Calculations on V_Ru (q = 0) (next to 2 Nb and 6 Ti) in NbRu₆Ta₂Ti₃ in P4mm, #99 (24-atom host supercell, chemical potentials taken from the elemental phases) with HSE06 (remark: doubtful: it includes the strain energy of another functional's geometry) yield a formation energy E_f of 2.15 eV.